Crystal  Symmetry  System  Theory  Remark  Result
O<sub>4</sub>SiSn  Cmmm, orthorhombic  shear strain of +3% between the [001] and [010] directions  r2SCAN  -  minimum optical phonon frequency ω<sub>min</sub> at the Γ point (imaginary modes negative) 149.2 cm^-1; direction-averaged lattice contribution to the thermal conductivity at 300 K 27.37 W/(m·K); directionally averaged lattice thermal conductivity at 300 K without isotope scattering 28.41 W/(m·K)
HfSiW  Pnma, orthorhombic  -  SG4  -  mean atomic volume 16 Å³ per atom
COTi<sub>2</sub>  R3m, rhombohedral  -  HSE06  without LO-TO splitting  maximum zone-center phonon frequency (no LO-TO splitting) 723 cm^-1
CdHg<sub>2</sub>STe<sub>3</sub>Zn  Amm2, orthorhombic  -2.4% biaxial strain parallel to (001), zero out-of-plane strain  B3PW91  -  calculated minimum direct energy gap 1.111 eV
ClF<sub>3</sub>Sn<sub>2</sub>  Cmcm, orthorhombic  -  HSE06  -  calculated minimum direct energy gap 4.042 eV
AuMg<sub>2</sub>N  R3m, rhombohedral  -  r2SCAN  -  mean atomic volume 14 Å³ per atom
InB3N4  P-43m  at 12 GPa  r2SCAN  -  mean atomic volume 8 Å³ per atom
C<sub>2</sub>NbTa  Pmmn, orthorhombic  -  PBEsol  without LO-TO splitting  maximum zone-center phonon frequency (no LO-TO splitting) 655 cm^-1
N<sub>4</sub>YZr<sub>3</sub>  Cmmm, orthorhombic  -  rMS-RPBEl  -  calculated band gap 0.0 eV
B<sub>6</sub>C  R-3m, rhombohedral  -  RPA@r²SCAN  -  ΔE<sub>f</sub> 0.0 eV atom⁻¹
Al<sub>2</sub>Ga<sub>5</sub>P<sub>3</sub>Sb<sub>4</sub>  R3m, rhombohedral  external pressure of 4.5 GPa  r2SCAN  -  volumetric strain -5.949 %
NbO<sub>7</sub>Si<sub>2</sub>Zr  C2, monoclinic  -  CHGNet 0.3.0 (machine-learned potential)  -  minimum optical phonon frequency ω<sub>min</sub> at the Γ point (imaginary modes negative) 79.45 cm^-1
YRh  P63/mmc  -  HSE06  -  DOS within ~0.2 eV of E<sub>F</sub> 0.392 states/eV per atom; average Fermi velocity 4.455 10⁵ m/s
chalcopyrite As<sub>2</sub>BeSi  I-42d, tetragonal  -  PBEsol  -  C44 71.41 GPa; Γ-point frequency of the computational cell's topmost phonon branch 558.6 cm^-1; VRH Poisson's ratio 0.213; longitudinal wave speed c<sub>L</sub> in a polycrystal 6.226 km s⁻¹; S-wave velocity of the polycrystalline material 3.759 km s⁻¹; θ<sub>D</sub> from elastic constants 465.1 K
CdMgSSe  I4<sub>1</sub>md, tetragonal  -  r2SCAN  -  cell parameter a 5.467 Å; lattice constant c 10.96 Å; volumetric mass density 5.024 g cm⁻³; average nearest-neighbour interatomic distance 2.654 Å
InZn  C2/m, monoclinic  -  WC  -  mean atomic volume 20 Å³ per atom